DFT results

Compound & Space group & System & experiment & Method & Remark & Result \\
\hline
Cu2TeCl6 & R-3 & - & - & B3PW91 & - & calculated electronic band gap 2.95 eV \\
AuInS2 & R-3m & - & - & DFT-PBEsol & - & volume per atom 23.4 A^3/atom \\
AlGaNP & P1 & +2.25% uniaxial strain along [100], other dimensions held & - & DFT-PBEsol & - & lowest ω_opt(Γ) (< 0 if imaginary) 104.9 cm⁻¹ \\
BeCN2 & I-4m2 & - & - & DFT (r2SCAN) & - & volume per atom 9.5 A^3/atom \\
Mg2Zn2SSe3 & R3m & on the lattice of Cd2Zn2SSe3 & - & MACE-MPA-0 (machine-learned potential) & without LO-TO splitting & maximum zone-center phonon frequency (no LO-TO splitting) 331 cm⁻¹ \\
CuAg & I4_1/amd & - & - & hybrid DFT (HSE06) & - & ΔHf 0.08 eV per atom \\
HP-clinoenstatite magnesium metasilicate & - & at 4 GPa & MgSiO3 (enstatite, Pbca) at ambient pressure: density 3.209 g/cm³ (298 K, specific gravity) & hybrid DFT (HSE06) & - & a 9.300 Å; length of lattice vector b 8.732 Å; c 4.951 Å; theoretical density 3.392 g/cm³; average distance from each atom to its closest neighbor 1.689 Å; shortest Mg–X distance (X in the first shell) 1.989 Å \\
K2CaCdBi2 & P-4m2 & on the lattice of K2CaCdSb2 & - & HSEsol & - & calculated min. direct gap 0.703 eV \\